DFT results

When HfMnF6 (R-3) is calculated with DFT (PBEsol), the maximum site-projected spin moment is 4.371 μ_B.
When PdIrCs2O6 (P-3m1) is calculated with mTASK (remark: not the ground state), the maximum site-projected spin moment is 1.562 μ_B.
We ran hybrid DFT (HSE06) on Hg on the Tl site in TlGdSe2 (R-3m) (1 in every 7 substituted) and found that its maximum site-projected spin moment is 6.883 μ_B.
When a (010) surface slab of Fe2P2O7 (around 12 angstroms thick, outermost iron swapped out for chromium) is calculated with hybrid DFT (HSE06), the maximum site-projected spin moment is 3.566 μ_B.
We ran HSEsol on NiMnS2O8 (P-3m1) and found that its maximum site-projected spin moment is 4.568 μ_B.
We ran vdW-DF2 on a (010)-oriented surface of NiCdF4 (Cmmm) (10.4 Å thick film) and found that its maximum site-projected spin moment is 1.698 μ_B.
When CoHgC4N4Se4 (I-4) is calculated with TASK, the maximum site-projected spin moment is 2.674 μ_B.
When TaHfVO6 (P42nm) is calculated with hybrid DFT (HSE06), the maximum site-projected spin moment is 1.671 μ_B.